{"formula": "KMoO(PO4)Cl", "sg": "No. 129", "xc": "r²SCAN+U", "average volume per atom [Å³/atom]": 17.0}
{"formula": "Ba3AlSn3", "sg": "No. 12", "xc": "r²SCAN", "Ba 5d partial density of states at the Fermi level per eV per Ba atom": 0.33, "Al 3p partial density of states at the Fermi level per eV per Al atom": 0.16, "Sn 5s partial density of states at the Fermi level per eV per Sn atom": 0.020, "Sn 5p partial density of states at the Fermi level per eV per Sn atom": 0.19}
{"formula": "C4H9N9O5", "sg": "No. 2", "xc": "r²SCAN+rVV10", "C45 [GPa]": 7.8, "C46 [GPa]": 0.7, "C56 [GPa]": -0.3}
{"formula": "CsRb2LaF6", "sg": "C2/m", "xc": "r²SCAN", "conduction-band density-of-states effective mass [m₀]": 0.56, "effective density of states in the conduction band at 300 K [per cm³]": 1.1e+19, "energy separation to the next conduction band [eV]": 1.07, "effective mass of holes [m₀]": 6.4, "valence band DOS mass [m₀]": 9.7, "valence-band effective DOS at 300 K [per cm³]": 7.6e+20}
{"formula": "Ba3ZnSi2", "sg": "No. 14", "xc": "r²SCAN", "b-axis hole mass mh,b [m₀]": 1.1, "hole effective mass at 14 degrees from the direction perpendicular to the bc plane [m₀]": 1.5, "hole mass 14° off the c-axis [m₀]": 3.3}
{"formula": "Na2LiAgSe2", "sg": "No. 72", "xc": "r²SCAN shifted to the HSE06 gap", "refractive index na at 589 nm": 2.58, "index of refraction along b at a wavelength of 589 nm": 2.48, "refractive index along the c axis at 589 nm": 2.54}
{"formula": "CaNiGe", "sg": "No. 129", "xc": "r²SCAN", "computed energy band gap [eV]": 0.00}
{"formula": "Y5Os4Ge10", "sg": "P4/mbm", "xc": "r²SCAN", "Fermi-level density of states g(EF) in the presence of SOC [per eV per atom]": 0.52}
{"formula": "Pb2VF8", "sg": "No. 12", "xc": "HSE06", "computed direct band gap [eV]": 3.27, "computed band-gap energy (incl. SOC) [eV]": 3.25}
{"formula": "Ho", "sg": "R-3m", "xc": "r²SCAN", "(ρλ)_max (worst transport axis) [×10⁻¹⁶ Ω m²]": 59.6}
{"formula": "Cs2Al2ZrMo6O24", "sg": "No. 2", "xc": "r²SCAN", "mean Cs Bader volume [Å³]": 36.1, "mean Al Bader volume [Å³]": 3.2, "mean Zr Bader volume [Å³]": 10.1, "mean Mo Bader volume [Å³]": 11.0, "mean O Bader volume [Å³]": 17.2}
{"formula": "PbFeP2O7", "sg": "No. 14", "xc": "r²SCAN+U", "occupation n_6s per Pb atom": 1.9, "Pb 6s-band center vs. VBM (occupied states) [eV]": -6.15, "occupation n_6p per Pb atom": 0.8, "Pb 6p-band center vs. VBM (occupied states) [eV]": -5.13, "occupation n_3d per Fe atom": 6.2, "Fe 3d-band center vs. VBM (occupied states) [eV]": -3.24}